Calculations on ZrGeSi4O12 (C222) with rigid-ion Morse (force field) (remark: doubtful: the cell and its end members may not have kept one structure) yield a ΔH$_{mix}$ relative to ZrSi$_2$O$_6$ (C222) and GeSi$_2$O$_6$ (C222) of 12.20 meV/atom.